DFT results

We ran DFT (PBEsol) on Hf2ZrNbO8 in Pmm2 (-1% equibiaxial strain in (001)) and found that its lattice constant a is 3.520 Å, its lattice constant b is 3.520 Å, its lattice constant c is 10.24 Å, its density is 8.754 g/cm³, its mean distance to the nearest neighbour is 2.047 Å and its shortest distance from O to its first shell of neighbours is 2.028 Å.